Computed values

Compound  System  Theory  Remark  ⁷¹Ga quadrupolar coupling constant C_Q [MHz]
amorphous Ga2O3  Ga atom (bonded to 4 O at 1.85 to 1.89 Å), defect-free, quenched sample 6  LAK on r2SCAN geometries  such values missed their lab check; a learned potential made the glass  18.6